crystal & symmetry & case & method & remark & result & experiment \\
\hline
RuNiSi4 & R-3m & - & r²SCAN & - & DOS within ~0.2 eV of E$_{F}$ 0.323 states/eV per atom & - \\
Mo$_{3}$Ta & #123 & on the lattice of WMo3 & GGA-PBEsol & - & DOS within ~0.2 eV of E$_{F}$ 0.481 states/eV per atom; direction-averaged ω$_{p}$ 8.047 eV; unscreened plasma energy in the basal plane 8.041 eV; orientationally averaged ρλ figure of merit 6.949 10⁻¹⁶ Ω m²; in-plane ρλ product 6.942 10⁻¹⁶ Ω m²; ρ$_{0λ}$ along c 6.961 10⁻¹⁶ Ω m² & - \\
NiZnSe2 & R-3m & - & GGA-PBE & - & DOS within ~0.2 eV of E$_{F}$ 0.633 states/eV per atom; mean Fermi speed 4.920 10⁵ m/s & - \\
HgNi$_{4}$Mn$_{2}$Si & #166 & - & GGA-PBEsol & - & DOS within ~0.2 eV of E$_{F}$ 0.625 states/eV per atom; spin polarization around the Fermi energy -16.37 %; largest single-site spin moment (m$_{max}$) 3.221 Bohr magnetons & - \\
GaInAu$_{2}$O$_{4}$ & #12 & - & LDA & - & DOS within ~0.2 eV of E$_{F}$ 0.138 states/eV per atom & - \\
VKS$_{2}$ & #160 & - & vdW-DF2 & - & DOS within ~0.2 eV of E$_{F}$ 1.038 states/eV per atom; mean Fermi speed 0.793 10⁵ m/s; spin polarization around the Fermi energy 100 %; largest single-site spin moment (m$_{max}$) 2.024 Bohr magnetons & - \\
MgCu2N2 & P-3m1 & - & r²SCAN & - & DOS within ~0.2 eV of E$_{F}$ 0.646 states/eV per atom & - \\
FeCo & #166 & - & LDA & - & DOS within ~0.2 eV of E$_{F}$ 1.897 states/eV per atom; mean Fermi speed 2.437 10⁵ m/s; spin polarization around the Fermi energy 15.94 %; largest single-site spin moment (m$_{max}$) 1.749 Bohr magnetons & FeCo (CuZn type, Pm-3m): ordered moment 3 μB (for Fe, ordered state) \\
NiCu3 & Cmmm & at 3 GPa & GGA-PBEsol & - & DOS within ~0.2 eV of E$_{F}$ 0.502 states/eV per atom; mean Fermi speed 5.528 10⁵ m/s & - \\
diiron carbide (Fe$_{2}$C) & #58 & spins alternating (100) planes & GGA-PBEsol & - & DOS within ~0.2 eV of E$_{F}$ 1.564 states/eV per atom; largest single-site spin moment (m$_{max}$) 0.633 Bohr magnetons; ΔE relative to the FM-initialized calculation 127.4 meV per Fe atom & - \\
Ge3Sn & P3m1 & - & GGA-PBE & - & DOS within ~0.2 eV of E$_{F}$ 0.171 states/eV per atom & - \\
Sn$_{2}$Cd$_{3}$Ag$_{3}$ & #25 & - & r2SCAN+rVV10 & - & DOS within ~0.2 eV of E$_{F}$ 0.293 states/eV per atom & - \\
AuBi3 & P4/mmm & at 4 GPa & GGA-PBE & - & DOS within ~0.2 eV of E$_{F}$ 0.446 states/eV per atom; mean Fermi speed 11.25 10⁵ m/s & - \\
beta-Sn & I41/amd & - & GGA-PBE & - & DOS within ~0.2 eV of E$_{F}$ 0.483 states/eV per atom; mean Fermi speed 12.62 10⁵ m/s & - \\
SbBN2 & R3m & -0.8% biaxial strain in the (0001) plane & GGA-PBEsol & - & DOS within ~0.2 eV of E$_{F}$ 0.224 states/eV per atom; mean Fermi speed 5.047 10⁵ m/s; energy difference ΔE with respect to the unstrained lattice 2.203 meV/atom; direction-averaged in-plane stress σ$_{ip}$ (positive for tension) -4.283 GPa & - \\
iridium dioxide (IrO$_{2}$) & #136 & -2.25% biaxial strain in the (001) plane & GGA-PBE & - & DOS within ~0.2 eV of E$_{F}$ 0.455 states/eV per atom & - \\
HfW$_{2}$TiSi$_{4}$ & #25 & +1.2% biaxial strain in the (001) plane & LDA & - & DOS within ~0.2 eV of E$_{F}$ 0.393 states/eV per atom; energy difference ΔE with respect to the unstrained lattice 4.711 meV/atom; direction-averaged in-plane stress σ$_{ip}$ (positive for tension) 4.194 GPa & - \\
Ti & Fm-3m & -3% biaxial strain in the (110) plane & GGA-PBEsol & - & DOS within ~0.2 eV of E$_{F}$ 1.589 states/eV per atom; mean Fermi speed 3.674 10⁵ m/s; energy difference ΔE with respect to the unstrained lattice 17.78 meV/atom; direction-averaged in-plane stress σ$_{ip}$ (positive for tension) -5.420 GPa & - \\
NbBiSe$_{4}$ & #187 & -2.4% biaxial strain in the (0001) plane & GGA-PBE & - & DOS within ~0.2 eV of E$_{F}$ 0.829 states/eV per atom & - \\
CuMgP & #189 & - & GGA-PBEsol & - & DOS within ~0.2 eV of E$_{F}$ 0.035 states/eV per atom & - \\
TiBaCs$_{2}$S$_{4}$ & #164 & - & GGA-PBEsol & - & DOS within ~0.2 eV of E$_{F}$ 0.887 states/eV per atom; spin polarization around the Fermi energy 45.90 %; largest single-site spin moment (m$_{max}$) 0.553 Bohr magnetons & - \\
Cu2MnSn & Cmcm & -2.25% biaxial strain in the (100) plane & LDA & - & DOS within ~0.2 eV of E$_{F}$ 0.479 states/eV per atom; spin polarization around the Fermi energy -28.15 %; largest single-site spin moment (m$_{max}$) 3.786 Bohr magnetons & unstrained Cu2MnSn (Heusler, Fm-3m): ordered moment 4.1 μB (for Mn) \\
W2Si3Ge & Amm2 & +2.4% biaxial strain in the (001) plane & LDA & - & DOS within ~0.2 eV of E$_{F}$ 0.123 states/eV per atom & - \\
CaLu2CrO6 & R-3 & - & revPBE & - & DOS within ~0.2 eV of E$_{F}$ 0.539 states/eV per atom; spin polarization around the Fermi energy 100 %; largest single-site spin moment (m$_{max}$) 1.954 Bohr magnetons & - \\
fluorite-type cobalt disilicide & - & +1.5% biaxial strain in the (001) plane & r²SCAN & - & DOS within ~0.2 eV of E$_{F}$ 0.329 states/eV per atom; mean Fermi speed 7.754 10⁵ m/s & - \\
PtCu & #123 & at 6 GPa & r²SCAN & doubtful & DOS within ~0.2 eV of E$_{F}$ 0.807 states/eV per atom & - \\
TiMg & P4/mmm & - & LDA & - & DOS within ~0.2 eV of E$_{F}$ 1.480 states/eV per atom; mean Fermi speed 2.794 10⁵ m/s; largest single-site spin moment (m$_{max}$) 0.000 Bohr magnetons & - \\
Al$_{3}$Mo & #139 & - & RPBE & - & DOS within ~0.2 eV of E$_{F}$ 0.787 states/eV per atom; mean Fermi speed 3.019 10⁵ m/s & - \\
L12 In$_{3}$Sc & - & -3.6% uniaxial strain along [111] & r²SCAN & - & DOS within ~0.2 eV of E$_{F}$ 0.452 states/eV per atom; uniaxial stress (+ tensile, − compressive) -2.991 GPa & - \\
ReWS$_{4}$ & #187 & at 2 GPa & PBE+D3(BJ) & - & DOS within ~0.2 eV of E$_{F}$ 0.535 states/eV per atom & - \\
NiPt$_{2}$IrSi$_{4}$ & #6 & +3% biaxial strain in the (100) plane & LDA & - & DOS within ~0.2 eV of E$_{F}$ 0.286 states/eV per atom; energy difference ΔE with respect to the unstrained lattice 25.69 meV/atom; direction-averaged in-plane stress σ$_{ip}$ (positive for tension) 9.412 GPa & - \\
Hf$_{4}$CN$_{3}$ & #221 & at 7.5 GPa & GGA-PBEsol & - & DOS within ~0.2 eV of E$_{F}$ 0.254 states/eV per atom; second-order elastic constant C$_{12}$ 116.6 GPa; second-order elastic constant C$_{44}$ 156.6 GPa & - \\